First-principles data

Na3S2Se2Ta (Fmm2, no. 42) / r²SCAN / r2SCAN band gap without spin-orbit coupling 2.17 eV
Br5LiNa2Zn (Cmc21, no. 36) / r²SCAN / r2SCAN band gap without spin-orbit coupling 3.92 eV